{"compound": "Cu4TeSe2S", "space_group": "I-4", "method": "r²SCAN", "unscreened plasma energy of free electrons [eV]": 4.17, "least unscreened plasma energy over polarisations [eV]": 4.03, "lowest plasmon [eV]": 2.50, "width of clear window above plasmon [eV]": 0.04, "plasmonic quality −ε1/ε2 at 633 nm": 3.9, "sunlight absorbed by an opaque piece [%]": 28}
{"compound": "LaPdAg", "space_group": "Pmma", "method": "r²SCAN", "unscreened plasma energy of free electrons [eV]": 3.94, "least unscreened plasma energy over polarisations [eV]": 3.41, "lowest plasmon [eV]": 10.48, "sunlight absorbed by an opaque piece [%]": 44, "daylight through a 10 nm film [%]": 34, "width of hyperbolic range [eV]": 0.00}
{"compound": "La6In5Sb", "space_group": "Immm", "method": "r²SCAN", "unscreened plasma energy of free electrons [eV]": 3.07, "least unscreened plasma energy over polarisations [eV]": 2.82, "lowest plasmon [eV]": 11.84, "plasmonic quality −ε1/ε2 at 633 nm": 0.22, "sunlight absorbed by an opaque piece [%]": 42, "daylight through a 10 nm film [%]": 25}
{"compound": "SrCu2Ga5", "space_group": "Immm", "method": "r²SCAN", "unscreened plasma energy of free electrons [eV]": 5.53, "least unscreened plasma energy over polarisations [eV]": 4.83, "lowest plasmon [eV]": 13.46, "plasmonic quality −ε1/ε2 at 633 nm": 0.32, "sunlight absorbed by an opaque piece [%]": 32, "daylight through a 10 nm film [%]": 13}
{"compound": "SrAg2GaGe", "space_group": "I4mm", "method": "r²SCAN", "unscreened plasma energy of free electrons [eV]": 5.50, "least unscreened plasma energy over polarisations [eV]": 4.69, "lowest plasmon [eV]": 12.44, "plasmonic quality −ε1/ε2 at 633 nm": 0.26, "sunlight absorbed by an opaque piece [%]": 42, "daylight through a 10 nm film [%]": 40}
{"compound": "LaIrP", "space_group": "I4_1md", "method": "r²SCAN", "unscreened plasma energy of free electrons [eV]": 3.17, "least unscreened plasma energy over polarisations [eV]": 2.88, "lowest plasmon [eV]": 14.73, "sunlight absorbed by an opaque piece [%]": 51, "daylight through a 10 nm film [%]": 27, "width of hyperbolic range [eV]": 0.00}
{"compound": "filled skutterudite BaRu4P12", "method": "r²SCAN", "unscreened plasma energy of free electrons [eV]": 1.74, "sunlight absorbed by an opaque piece [%]": 61, "daylight through a 10 nm film [%]": 43, "mean interband ε2 from 800 to 2500 nm": 15}
{"compound": "NbTcSi", "space_group": "P-62m", "method": "r²SCAN", "unscreened plasma energy of free electrons [eV]": 2.76, "least unscreened plasma energy over polarisations [eV]": 2.18, "lowest plasmon [eV]": 21.99, "sunlight absorbed by an opaque piece [%]": 44, "daylight through a 10 nm film [%]": 14, "width of hyperbolic range [eV]": 0.00}
{"compound": "Ba6Bi2ON", "space_group": "Fm-3m", "method": "r2SCAN+rVV10", "unscreened plasma energy of free electrons [eV]": 2.56, "lowest plasmon [eV]": 9.11, "sunlight absorbed by an opaque piece [%]": 69, "daylight through a 10 nm film [%]": 51, "mean interband ε2 from 800 to 2500 nm": 4.4}
{"compound": "Co2BeGe", "space_group": "Fm-3m", "method": "r²SCAN", "unscreened plasma energy of free electrons [eV]": 4.57, "lowest plasmon [eV]": 22.61, "sunlight absorbed by an opaque piece [%]": 46, "daylight through a 10 nm film [%]": 27, "mean interband ε2 from 800 to 2500 nm": 23}
{"compound": "Co7Ru", "space_group": "Fm-3m", "method": "r²SCAN", "unscreened plasma energy of free electrons [eV]": 5.60, "lowest plasmon [eV]": 11.15, "plasmonic quality −ε1/ε2 at 633 nm": 0.31, "sunlight absorbed by an opaque piece [%]": 32, "daylight through a 10 nm film [%]": 17, "mean interband ε2 from 800 to 2500 nm": 47}
{"compound": "Zr2Pd2Ag", "space_group": "P4/mbm", "method": "r²SCAN", "unscreened plasma energy of free electrons [eV]": 3.66, "least unscreened plasma energy over polarisations [eV]": 3.51, "lowest plasmon [eV]": 11.49, "sunlight absorbed by an opaque piece [%]": 44, "daylight through a 10 nm film [%]": 26, "width of hyperbolic range [eV]": 0.00}
{"compound": "TiNi2Ru", "space_group": "P4/mmm", "method": "r²SCAN", "unscreened plasma energy of free electrons [eV]": 4.54, "least unscreened plasma energy over polarisations [eV]": 4.38, "lowest plasmon [eV]": 11.85, "sunlight absorbed by an opaque piece [%]": 36, "daylight through a 10 nm film [%]": 9, "width of hyperbolic range [eV]": 0.00}
{"compound": "Ba2IrPdIn4", "space_group": "Amm2", "method": "r²SCAN", "unscreened plasma energy of free electrons [eV]": 3.50, "least unscreened plasma energy over polarisations [eV]": 3.23, "lowest plasmon [eV]": 10.85, "plasmonic quality −ε1/ε2 at 633 nm": 0.25, "sunlight absorbed by an opaque piece [%]": 43, "daylight through a 10 nm film [%]": 34}
{"compound": "PrRh2Si2", "space_group": "I4/mmm", "method": "r²SCAN", "unscreened plasma energy of free electrons [eV]": 4.25, "least unscreened plasma energy over polarisations [eV]": 3.65, "lowest plasmon [eV]": 2.55, "width of clear window above plasmon [eV]": 0.00, "plasmonic quality −ε1/ε2 at 633 nm": 0.14, "sunlight absorbed by an opaque piece [%]": 44}
{"compound": "Na2PdH2", "space_group": "I4/mmm", "method": "r²SCAN", "unscreened plasma energy of free electrons [eV]": 1.71, "least unscreened plasma energy over polarisations [eV]": 0.55, "lowest plasmon [eV]": 0.46, "interband onset [eV]": 0.65, "width of clear window above plasmon [eV]": 0.19, "plasmonic quality −ε1/ε2 at 633 nm": 0.50}
{"compound": "La4SbTeSe2", "space_group": "Imma", "method": "r2SCAN+rVV10", "unscreened plasma energy of free electrons [eV]": 3.03, "least unscreened plasma energy over polarisations [eV]": 2.81, "lowest plasmon [eV]": 10.91, "sunlight absorbed by an opaque piece [%]": 58, "daylight through a 10 nm film [%]": 61, "width of hyperbolic range [eV]": 0.00}
{"compound": "Sc2PtZn", "space_group": "P4/mmm", "method": "r²SCAN", "unscreened plasma energy of free electrons [eV]": 4.73, "least unscreened plasma energy over polarisations [eV]": 4.35, "lowest plasmon [eV]": 12.92, "plasmonic quality −ε1/ε2 at 633 nm": 0.39, "sunlight absorbed by an opaque piece [%]": 43, "daylight through a 10 nm film [%]": 39}
{"compound": "LaYMgIn", "space_group": "F-43m", "method": "r²SCAN", "unscreened plasma energy of free electrons [eV]": 2.53, "lowest plasmon [eV]": 11.62, "sunlight absorbed by an opaque piece [%]": 43, "daylight through a 10 nm film [%]": 20, "mean interband ε2 from 800 to 2500 nm": 30}
{"compound": "HoCr2Si2", "space_group": "I4/mmm", "method": "r²SCAN", "unscreened plasma energy of free electrons [eV]": 3.10, "least unscreened plasma energy over polarisations [eV]": 2.66, "lowest plasmon [eV]": 17.53, "sunlight absorbed by an opaque piece [%]": 51, "daylight through a 10 nm film [%]": 24, "width of hyperbolic range [eV]": 0.00}
{"compound": "Zr5HgIn4", "space_group": "P4/mmm", "method": "r²SCAN", "unscreened plasma energy of free electrons [eV]": 4.42, "least unscreened plasma energy over polarisations [eV]": 2.94, "lowest plasmon [eV]": 14.30, "sunlight absorbed by an opaque piece [%]": 46, "daylight through a 10 nm film [%]": 29, "width of hyperbolic range [eV]": 0.00}
{"compound": "Tb4FeGa12", "space_group": "Im-3m", "method": "r²SCAN", "unscreened plasma energy of free electrons [eV]": 4.08, "lowest plasmon [eV]": 14.46, "plasmonic quality −ε1/ε2 at 633 nm": 0.14, "sunlight absorbed by an opaque piece [%]": 34, "daylight through a 10 nm film [%]": 16, "mean interband ε2 from 800 to 2500 nm": 52}
{"compound": "Sr3PtP4", "space_group": "Immm", "method": "r²SCAN", "unscreened plasma energy of free electrons [eV]": 1.64, "least unscreened plasma energy over polarisations [eV]": 0.61, "lowest plasmon [eV]": 13.64, "sunlight absorbed by an opaque piece [%]": 69, "daylight through a 10 nm film [%]": 47, "width of hyperbolic range [eV]": 0.06}
{"compound": "Pd4CuAl", "space_group": "Cmmm", "method": "r²SCAN", "unscreened plasma energy of free electrons [eV]": 5.92, "least unscreened plasma energy over polarisations [eV]": 5.31, "plasmonic quality −ε1/ε2 at 633 nm": 0.58, "sunlight absorbed by an opaque piece [%]": 34, "daylight through a 10 nm film [%]": 30, "width of hyperbolic range [eV]": 0.00}
{"compound": "CaAg2Ga2", "space_group": "P4/nmm", "method": "r²SCAN", "unscreened plasma energy of free electrons [eV]": 6.32, "least unscreened plasma energy over polarisations [eV]": 5.66, "lowest plasmon [eV]": 11.16, "plasmonic quality −ε1/ε2 at 633 nm": 1.7, "sunlight absorbed by an opaque piece [%]": 23, "daylight through a 10 nm film [%]": 38}
{"compound": "Y2Pd3AgGe4", "space_group": "P-4m2", "method": "r²SCAN", "unscreened plasma energy of free electrons [eV]": 5.23, "least unscreened plasma energy over polarisations [eV]": 4.77, "lowest plasmon [eV]": 14.63, "plasmonic quality −ε1/ε2 at 633 nm": 0.47, "sunlight absorbed by an opaque piece [%]": 39, "daylight through a 10 nm film [%]": 38}
{"compound": "La2IrPd", "space_group": "P2_1/m", "method": "r²SCAN", "unscreened plasma energy of free electrons [eV]": 4.22, "least unscreened plasma energy over polarisations [eV]": 3.79, "lowest plasmon [eV]": 10.91, "sunlight absorbed by an opaque piece [%]": 46, "daylight through a 10 nm film [%]": 20, "width of hyperbolic range [eV]": 0.00}
{"compound": "Sc4GeS3", "space_group": "I4/mmm", "method": "r²SCAN", "unscreened plasma energy of free electrons [eV]": 4.58, "least unscreened plasma energy over polarisations [eV]": 4.33, "lowest plasmon [eV]": 18.77, "sunlight absorbed by an opaque piece [%]": 54, "daylight through a 10 nm film [%]": 44, "width of hyperbolic range [eV]": 0.00}
{"compound": "Hf4GePN2", "space_group": "P-6m2", "method": "r²SCAN", "unscreened plasma energy of free electrons [eV]": 4.64, "least unscreened plasma energy over polarisations [eV]": 3.16, "lowest plasmon [eV]": 19.72, "plasmonic quality −ε1/ε2 at 633 nm": 0.04, "sunlight absorbed by an opaque piece [%]": 40, "daylight through a 10 nm film [%]": 22}
{"compound": "Y2Co2In", "space_group": "Immm", "method": "r²SCAN", "unscreened plasma energy of free electrons [eV]": 3.32, "least unscreened plasma energy over polarisations [eV]": 3.07, "lowest plasmon [eV]": 13.20, "plasmonic quality −ε1/ε2 at 633 nm": 0.10, "sunlight absorbed by an opaque piece [%]": 43, "daylight through a 10 nm film [%]": 26}
{"compound": "TiTa2Nb", "space_group": "Fm-3m", "method": "r²SCAN", "unscreened plasma energy of free electrons [eV]": 7.11, "lowest plasmon [eV]": 13.60, "plasmonic quality −ε1/ε2 at 633 nm": 0.25, "sunlight absorbed by an opaque piece [%]": 35, "daylight through a 10 nm film [%]": 35, "mean interband ε2 from 800 to 2500 nm": 26}
{"compound": "Au3Sn2Bi2", "space_group": "C2/m", "method": "r2SCAN+rVV10", "unscreened plasma energy of free electrons [eV]": 5.65, "least unscreened plasma energy over polarisations [eV]": 4.47, "lowest plasmon [eV]": 10.78, "plasmonic quality −ε1/ε2 at 633 nm": 0.75, "sunlight absorbed by an opaque piece [%]": 25, "daylight through a 10 nm film [%]": 17}